With LDA, we obtain for Mg2ZnO3 in P-3m1, no. 164 (biaxial ε∥ = +2.4%, (0001) plane) a min. optical phonon freq. at Γ (imag. as negative) of 137.6 cm-1, a one-third of the trace of the high-frequency dielectric tensor of 3.697, an orientationally averaged refractive index in the long-wavelength limit of 1.923 and a linear birefringence (e-ray index minus o-ray index) of -0.039.
With r2SCAN, we obtain for BaSiSO6 in F-43m a min. optical phonon freq. at Γ (imag. as negative) of -383.9 cm-1.
With PET-OMat-S (machine-learned potential), we obtain for antiperovskite Ca3SbN (-1% strain applied along the [110] axis) a min. optical phonon freq. at Γ (imag. as negative) of 103.6 cm-1.
With EAM (force field), we obtain for L10 CoPt in P4/mmm a min. optical phonon freq. at Γ (imag. as negative) of 171.5 cm-1.
With PBE, we obtain for a 2D form of Cd2AsI a min. optical phonon freq. at Γ (imag. as negative) of 32.65 cm-1.
With PET-OMat-S (machine-learned potential), we obtain for Y4InN5 in R-3m, no. 166 a min. optical phonon freq. at Γ (imag. as negative) of 75.54 cm-1.
With PBE+D3, we obtain for Si3C5 in P-43m (-0.75% biaxial strain in the (001) plane) a min. optical phonon freq. at Γ (imag. as negative) of 387.0 cm-1.
Calculations on cotunnite-type thorium(IV) sulfide with SevenNet-0 (machine-learned potential) yield a min. optical phonon freq. at Γ (imag. as negative) of 32.96 cm-1.